double perovskite La2FeCrO6 (R-3) | r²SCAN+rVV10 | ρ: 6.79 g/cm3 | energy relative to competing phases: 11 meV atom⁻¹ | energy of cohesion: 6.47 eV per atom